Computed values

Within r²SCAN+rVV10, Hf(OtBu)4 adsorbed on hydroxylated anatase TiO2(001), with 4.7 terminal OH per nm² (coverage 0.39 per nm², reacted: HfC16H37O4 (with H from the surface, on O)) (remark: not checked against measurements; the real surface's reconstruction is left out; other products may be lower) is found to have a reactive adsorption energy from the gas (negative if exothermic) of -1.72 eV.
Within HSE06-D3//r²SCAN+rVV10, O$_2$ on Cl-terminated Si$_{0.5}$Ge$_{0.5}$(100)-(2×1), with one Cl per dimer atom (coverage 0.82 per nm², reacted: split into 2 × O (on Si), 1 O-O bond opened) (remark: not checked against measurements; one random arrangement of the alloy; other products may be lower) is found to have a reactive adsorption energy from the gas (negative if exothermic) of -7.19 eV.
Within HSE06-D3//r²SCAN+rVV10, adsorbed BCl$_3$ on unpassivated Ge(100) with a p(2×2) buckled-dimer reconstruction (coverage 0.78 per nm², reacted: split into BCl2 (on Ge) and Cl (on Ge), 1 B-Cl bond opened) (remark: the same calculation in r2SCAN+rVV10 missed its lab check; other products may be lower) is found to have a reactive adsorption energy from the gas (negative if exothermic) of -1.57 eV.
Within r²SCAN+rVV10, Hf(OMe)4 adsorbed on amorphous SiO2 with 2.1 OSiMe3 and 2.1 OH per nm² (coverage 0.69 per nm², reacted: HfC4H13O4 (with H from the surface, on O)) (remark: not checked against measurements; one small patch, and a learned potential made the glass; counts from the monomer, though the vapour can be largely dimers; the surface is metastable, as it has a lower form; other products may be lower) is found to have a reactive adsorption energy from the gas (negative if exothermic) of -1.61 eV.
Si(OEt)4 adsorbed on bare Si(100), with buckled dimers (p(2×2)) (coverage 0.85 per nm², reacted: split into SiC6H15O3 (on Si) and C2H5O (on Si), 1 Si-O and 1 C-H bonds opened and 1 Si-H bond formed) was studied in RPBE-D3//r²SCAN+rVV10 (remark: the same calculation in r2SCAN+rVV10 missed its lab check; other products may be lower), where its reactive adsorption energy from the gas (negative if exothermic) equals -1.71 eV.
Within rev-vdW-DF2//r²SCAN+rVV10, HCl adsorbed on AlN(0001), F-terminated at θ = 3/4 with respect to top Al (coverage 1.00 per nm², reacted: split into Cl (on Al) and H (on F), 1 Cl-H bond opened) (remark: not checked against measurements; the slab has an unscreened polarization field; other products may be lower) is found to have a reactive adsorption energy from the gas (negative if exothermic) of -1.07 eV.
SiH$_3$ adsorbed on Ru(0001)-(2×2)-O with 0.25 ML O in hcp hollows (coverage 0.99 per nm², reacted: split into SiH2 (on O and Ru) and H (on Ru), 1 Si-H bond opened) was studied in rev-vdW-DF2 (remark: not checked against measurements; other products may be lower), where its reactive adsorption energy from the gas (negative if exothermic) equals -3.92 eV.
Within r²SCAN+rVV10, SiMe3F adsorbed on bare C54-TiSi2(001) (coverage 0.64 per nm², reacted: split into SiC3H9 (on Si and Ti) and F (on Ti), 1 Si-F bond opened) (remark: not checked against measurements; the thin slab distorts; the surface is metastable, as it has a lower form; other products may be lower) is found to have a reactive adsorption energy from the gas (negative if exothermic) of -1.33 eV.
Within rev-vdW-DF2//r²SCAN+rVV10, SiCl$_4$ adsorbed on a bare amorphous HfO$_2$ slab (coverage 0.84 per nm², reacted: split into SiCl2 (on O) and 2 × Cl (on Hf), 2 Si-Cl bonds opened) (remark: not checked against measurements; one small patch, and a learned potential made the glass; other products may be lower) is found to have a reactive adsorption energy from the gas (negative if exothermic) of -2.74 eV.
tBuCOOH adsorbed on bare RuO2(110) (coverage 0.85 per nm², reacted: split into C5H9O2 (on Ru) and H (on O), 1 O-H bond opened) was studied in rev-vdW-DF2 (remark: the same calculation in r2SCAN+rVV10 missed its lab check; other products may be lower), where its reactive adsorption energy from the gas (negative if exothermic) equals -2.80 eV.
Within RPBE-D3//r²SCAN+rVV10, clean GaN(10$\bar{1}$0) with adsorbed H$_2$O (coverage 1.01 per nm², reacted: split into OH (on Ga) and H (on N), 1 O-H bond opened) (remark: not checked against measurements) is found to have a reactive adsorption energy from the gas (negative if exothermic) of -2.18 eV.
MoO$_2$Cl$_2$ on the hydroxylated (111) surface of cubic bixbyite Y$_2$O$_3$, 3.1 bridging OH nm⁻² (coverage 0.52 per nm², reacted: split into MoO2Cl (on O and Y) and Cl (on Y), 1 Mo-Cl bond opened) was studied in r²SCAN+rVV10 (remark: not checked against measurements; other products may be lower), where its reactive adsorption energy from the gas (negative if exothermic) equals -3.39 eV.